Within r²SCAN, a (0001)-oriented LiB₃N surface [P3̄m1] is found to have an ionisation energy of 2.67 eV.
Within r²SCAN, the (110) surface of Lu3AlO6 [Cmc21] is found to have an ionisation energy of 5.55 eV.
The (01-12) surface of CuBe3AlO5 [R-3m] was studied in r2SCAN+U, where its ionisation energy equals 3.99 eV.
The (10-1) surface of Al2SiO5 [C2/m] was studied in r²SCAN, where its ionisation energy equals 7.51 eV.
Within r²SCAN, a (011̄2)-oriented LuInF₆ surface [R3̄] is found to have an ionisation energy of 9.31 eV.
Within r²SCAN, a (001)-oriented KLa₄AlTiTa₄O₂₀ surface [P1̄] is found to have an ionisation energy of 6.99 eV.
Within r²SCAN, the (100) surface of LiBTeO5 [P-1] is found to have an ionisation energy of 7.44 eV.
Within r²SCAN, a (001)-oriented Sr₅Ru₈O₂₄(O₂)₂ surface [P1̄] is found to have an ionisation energy of 4.81 eV.
Within r²SCAN, the (0001) face of KBBF (KBe₂(BO₃)F₂) [R32] is found to have an ionisation energy of 6.28 eV.
Within r2SCAN+rVV10, a (110)-oriented AcO surface [F4̄3m] is found to have an ionisation energy of 2.44 eV.
The (01-12) surface of CaCN2 [R-3m] was studied in r²SCAN, where its ionisation energy equals 4.86 eV.
Within r²SCAN, a (001)-oriented α-Sr₂GeN₂ surface is found to have an ionisation energy of 2.80 eV.